DFT results

* SiO2(101) surface (α-cristobalite) bearing 4.9 OH/nm² as single silanols, reaction O-SbI2* + H2O → O-SbI(OH)* + HI (co-reactant's ligand exchange; following O-H* + SbI3 → O-SbI2* + HI; the grafted Sb is bonded to one O of the surface), 1.63 nm² cell: r2SCAN+rVV10 ZPE contribution to the surface reaction barrier Ea, referenced to the adsorbed reactant -0.16 eV, ZPE contribution to the saddle-point energy relative to the separated reactants -0.05 eV, change in zero-point energy on adsorption, before reaction 0.11 eV, zero-point energy correction to the reaction energy from the separated reactants to the separated products -0.05 eV
* F-terminated Si(110) (one F per surface Si atom), etch step Cl2(g) → Cl (on a further Si and its neighbour Si) + Cl (on the site's own Si), with the surface's Si-Si parted (the first reaction of Cl2 near the Si-Si chain bond of (*Si)(*SiF)2SiF), 1.25 nm² cell: r2SCAN+rVV10 zero-point contribution to the activation barrier measured from the adsorbed reactant 0.00 eV, vibrational zero-point correction to the saddle-point energy relative to the infinitely separated reactants 0.02 eV, change in zero-point energy upon adsorption, before reaction 0.02 eV, ΔZPE_rxn (separated reactants → product) 0.03 eV
* amorphous HfO2 (6.7 OH/nm²), etch step *Hf + *OH + HF(g) + NH3(g) → *Hf-F + H2O(g) + NH3(g) (HF turning OH into H2O, with NH3 as the proton's relay), 1.19 nm² cell: r2SCAN+rVV10 (remark: one patch of a glass that a learned potential made; the saddle covers only a later part of the step) zero-point energy correction to the activation barrier, measured from the initial state of the path -0.07 eV, change in zero-point energy from the separated reactants to the transition state 0.17 eV
* β-Si3N4(0001) with 6.0 Cl and 6.0 NH per nm², etch step Cl2(g) → Cl (near the surface, with no covalent bond to it) + Cl (on the site's own Si), with the surface's Si-Cl parted, which frees Cl, where Cl isn't free, but shares its unpaired electron with Cl, 2.6 Å away (the first reaction of Cl2 near the Si-N back bond (to *N) of (*N)2(*NH)SiCl), 1.50 nm² cell: r2SCAN+rVV10 (remark: its electronic state is in doubt) zero-point energy contribution to the activation energy from the adsorbed state -0.03 eV, change in zero-point energy from the separated reactants to the transition state -0.01 eV
* Si0.5Ge0.5(100) with an Si-OH and an Ge-H end to every dimer, on alternate sides of the row, etch step (*GeH)(*Si)2Si(OH) + HBr(g) → (*GeH)(*Si)SiBr(OH) + *SiH (HBr breaking the Si-Si back bond), at a site where one Si atom starts bonded to O at 1.66, Si at 2.35, Si at 2.37, Ge at 2.47 Å, 1.22 nm² cell: r2SCAN+rVV10 (remark: one random arrangement of the alloy; other bonds change too) zero-point energy contribution to the activation energy from the adsorbed state -0.03 eV, change in zero-point energy from the separated reactants to the transition state 0.02 eV, ΔE_ZPE for the reaction, from isolated reactants to product 0.07 eV
* bare rutile TiO2(110), reaction H2O → OH* + H* (dissociative adsorption), 1.15 nm² cell: r2SCAN+rVV10 (remark: sensitive to the slab's thickness) ZPE contribution to the surface reaction barrier Ea, referenced to the adsorbed reactant -0.13 eV, ZPE contribution to the saddle-point energy relative to the separated reactants -0.02 eV, change in zero-point energy on adsorption, before reaction 0.11 eV, change in zero-point energy from the separated reactants to the product 0.05 eV
* hydroxylated hexagonal La2O3(0001) (10.0 OH nm⁻²), reaction O-Zr(C5H5)(NMe2)2* + H2O → O-Zr(C5H5)(NMe2)(OH)* + HNMe2 (co-reactant's ligand exchange; following O-H* + ZrCp(NMe2)3 → O-Zr(C5H5)(NMe2)2* + HNMe2; the grafted Zr is bonded to one O and one OH of the surface), 1.20 nm² cell: r2SCAN+rVV10 ZPE contribution to the surface reaction barrier Ea, referenced to the adsorbed reactant -0.12 eV, ZPE contribution to the saddle-point energy relative to the separated reactants -0.01 eV, change in zero-point energy on adsorption, before reaction 0.11 eV, zero-point energy correction to the reaction energy from the separated reactants to the separated products 0.08 eV
* otherwise H-covered Ge(110), reaction SnH3* + H* → SnH2* + H2(g) (elimination from an adsorbed fragment; the group's H leaves with the other site's H) at two bonded surface atoms (Ge-SnH3 and Ge-H), 1.36 nm² cell: r2SCAN+rVV10 ZPVE correction to the activation barrier -0.06 eV, zero-point energy correction to the reaction energy to the separated products -0.12 eV